Simulation summary

HSE06 gives tetragonal Au4V [I4/mmm] a V/N of 17 Å^3/atom.
r2SCAN gives tetragonal Bi2Mg2Sr [I4/mmm] (+2% (001) biaxial strain, out-of-plane dimension fixed) an elastic strain energy of 6.503 meV per atom and a direction-averaged in-plane stress σ_ip (positive for tension) of 1.603 GPa.
HSE06 gives tetragonal PtMg2BaSi [I4mm] (remark: without LO-TO splitting) a highest optical phonon frequency at Γ of 302 cm-1.
PET-OMat-S (machine-learned potential) gives rhombohedral NbCoO3 [R-3] (remark: not the ground state; without LO-TO splitting) a highest optical phonon frequency at Γ of 549 cm-1.
Stillinger-Weber (force field) predicts that monoclinic ordered Cd0.75Zn0.25Se0.75Te0.25 [Pm] has a bulk modulus of 55 GPa.
r2SCAN gives tetragonal CuAuCo2 [P4/mmm] a V/N of 13 Å^3/atom.
r2SCAN gives Mo3Rh2Co [P-6m2] a V/N of 14 Å^3/atom.
PBEsol gives DyNi2O6 [P-31m] (remark: doubtful: a reported test of magnetic order or of stability may not show what is said of it) a magnetic moment of 0.7 μB per atom.
r2SCAN+rVV10 gives tetragonal Mo2AgLaO8 [I-4] (under biaxial strain of -1.5% in the (001) plane) a V/N of 13 Å^3/atom.
r2SCAN+D3(BJ) gives rhombohedral HfSnS4 [R3m] a formation energy of -1.0 eV per atom.
PET-OMat-S (machine-learned potential) predicts that ZrV3P2 [I4mm] (remark: without LO-TO splitting) has a highest optical phonon frequency at Γ of 415 cm-1.
AM05 gives CaMg2NP [P4/mmm] a theoretical min. direct gap of 0.185 eV.
RPA@r2SCAN gives cubic RhHfLiSi [F-43m] a formation energy of -0.8 eV per atom.
r2SCAN gives CdPbSe2 [P4/mmm] a V/N of 26 Å^3/atom.
PET-OMat-S (machine-learned potential) gives Heusler MnCo2Si [Fm-3m] (+1% biaxial strain in the (001) plane) an elastic strain energy of 1.630 meV per atom and a direction-averaged in-plane stress σ_ip (positive for tension) of 2.430 GPa.
r2SCAN predicts that orthorhombic Ga12Ru3Fe [Amm2] has a theoretical min. direct gap of 0.840 eV.